First-principles data

Q: What does r2SCAN on HSE06 geometries give for interstitial C in beta-Ga2O3 [C2/m] (charge +3, spin 1/2, about Cs symmetry, nucleus: Ga with 6 O at 1.87 to 2.16 Å, 2.56 Å from the atom with the most spin) (remark: this charge is never the stable one; the isotropic part lacks core polarization; in a test radical the isotropic part was over 25% off the all-electron value)?
A: The ⁶⁹Ga isotropic hyperfine coupling is 150 MHz and the axial hyperfine coupling constant b of ⁶⁹Ga (with A∥ = a + 2b) is 2.50 MHz.

Task: estimate the r2SCAN+rVV10 result for a C atom (in C2F3O2; bonded to 2 O and C) of the adsorbed product of the step OH* + CF3COOH → O2CCF3* + H2O on monoclinic HfO2(-111) hydroxylated to 2.3 bridged and 2.3 terminal OH groups/nm² (θ = 0.76 nm⁻²) (remark: the product may have lower forms).
Answer: smallest bonded C–O distance 1.24 Å, largest bonded C–O distance 1.26 Å, bond length d(C-C) 1.55 Å and z coordinate relative to the highest non-hydrogen atom of the slab without adsorbate 0.8 Å

Q: What does rev-vdW-DF2 give for the reaction CH2CO* → CH2* + CO* on Mo(321)?
A: The TS bond distance of the cleaving C–C bond is 2.18 Å, the abs(ν_imag) at the TS, rigid slab is 304 cm-1, the Q_ads^TS (Bader, net) is -1.49 e and the ZPE(TS) − ZPE(reactant state) is -0.08 eV.

Task: estimate the r2SCAN+rVV10 result for ZrO2:Y (Pca2₁, 6.25% cation-site substitution, 1.56% of O sites vacant for charge balance) ((001) film, 0% biaxial strain, one Zr30Y2O63 SQS).
Answer: cell volume per cation 34.26 Å^3, avg. polar displacement of anions vs. ideal fluorite lattice sites 0.269 Å and average in-plane stress (positive = tensile, negative = compressive) 0.0 GPa

Task: estimate the transition-state theory on rev-vdW-DF2//r2SCAN+rVV10 result for tetrakis(dimethylamido)hafnium adsorbed on amorphous Si2N2O surface model with NH2, OH and NH groups at respective areal densities of 1.7, 3.4 and 3.4 nm⁻² (lateral cell area: 1.18 nm²) (remark: not checked against measurements; crowded by its periodic images; one patch of a glass that a learned potential made; the adsorbed molecule has a nearly broken bond; the slab has a lower form).
Answer: log10 of the rate constant for non-dissociative desorption in s⁻¹ at 150 °C 12.9

Task: estimate the B2GP-PLYP-D3(BJ)//ωB97X-D3(BJ) result for the polar dissociation of gaseous CF3CH2OH under electron impact (positive ion: rearranged CF3CH2⁺, negative ion: OH⁻) (parent molecule: 2,2,2-trifluoroethanol) (remark: not checked against measurements).
Answer: thermochemical threshold at 0 K 11.17 eV

Task: estimate the RPBE//rev-vdW-DF2 result for the reaction Ta(CH3)2* → Ta(CH2)(CH3)* + H* on Si-terminated TaSi2(10-12) (remark: this method puts whole depositions too far uphill).
Answer: energy change of the surface reaction, each species adsorbed on its own -0.27 eV

Q: What does scalar-relativistic r2SCAN give for the B + I system (two neutral atoms in free space) (lowest unrestricted SCF solution located)?
A: The expectation value of the S² operator with the atoms 1.8 Å apart is 0.00 and the expectation value of the S² operator with the atoms 2 Å apart is 0.00.

Q: What does a collision-limit estimate on CCSD(T)//PBE0-D3(BJ) give for the gas-phase reaction MgCl(NEt2) → MgCl + NEt2 (remark: not checked against measurements)?
A: The log10 of an upper bound on the high-pressure rate constant in s⁻¹ at 200 °C is -14.8, the log10 of an upper bound on the high-pressure rate constant in s⁻¹ at 300 °C is -9.1 and the log10 of an upper bound on the high-pressure rate constant in s⁻¹ at 400 °C is -5.0.

Task: estimate the r2SCAN on r2SCAN+rVV10 geometries result for an O atom (in C2H6InO3; bonded to C and O) of the adsorbed product of the step O-InMe2* + O3 → O-InMe(CH2-OOOH)* (earlier: InMe3 binds at O-H and loses Me as CH4) on α-cristobalite SiO2(101) with 4.9 single silanols per nm² (coverage 0.61 per nm²) (remark: the product may have lower forms).
Answer: Bader effective charge of oxygen in the ground state -0.54 e, O Bader charge (core-hole state, incl. hole charge) -0.30 e and ΔN_Bader of the adsorbate (core-hole state minus ground state, overestimates charge transfer) 0.12

Task: estimate the r2SCAN result for [1-100](11-21) STGB of hcp Ru.
Answer: radius of the largest interstitial hole, to the nearest nucleus 1.89 Å

Task: estimate the ωB97M-V/SMD//B3LYP-D4 result for the intermediate in the aqueous cleavage of the Si-C bond of Si(OH)3-CH2SiH3 (a cluster model of SiC or SiCO) by OH⁻ (1 further explicit water, etchant at 1 mol/L, associative path; at this point: adduct).
Answer: Wiberg bond index of the Si–C bond to the leaving group 0.70, central Si atomic charge (IAO) 1.78 e and IAO partial charge of the leaving carbon atom -1.12 e